We ran r2SCAN meta-GGA on the Dy-Pd-Ga compound Dy3Pd2Ga9 (#71) and found that its resistivity times mean free path along worst axis is 45.6 ×10⁻¹⁶ Ω m². We ran r2SCAN meta-GGA on Y2ZrInC (P4/mmm) and found that its resistivity times mean free path along worst axis is 25.3 ×10⁻¹⁶ Ω m². When the Co-Rh compound Co3Rh2 (#71) is calculated with r2SCAN meta-GGA, the resistivity times mean free path along worst axis is 10.3 ×10⁻¹⁶ Ω m² and the spin polarisation of current is 25 %. We ran r2SCAN+rVV10 on chromium molybdenum sulfide (CrMoS4) (#187) and found that its resistivity times mean free path along worst axis is 855 ×10⁻¹⁶ Ω m². When MnNi3Ga (C2/c) is calculated with r2SCAN meta-GGA, the resistivity times mean free path along worst axis is 37.5 ×10⁻¹⁶ Ω m². When Ti3PtO (I4/mcm) is calculated with r2SCAN meta-GGA, the resistivity times mean free path along worst axis is 20.1 ×10⁻¹⁶ Ω m² and the spin polarisation of current is 1 %. We ran r2SCAN meta-GGA on the Sc-Co-Ag compound Sc8CoAg2 (#8) and found that its resistivity times mean free path along worst axis is 53.6 ×10⁻¹⁶ Ω m² and its spin polarisation of current is -4 %. When the Ba-Sr-Sn compound Ba2Sr2Sn15 (#166) is calculated with r2SCAN meta-GGA, the resistivity times mean free path along worst axis is 27.2 ×10⁻¹⁶ Ω m².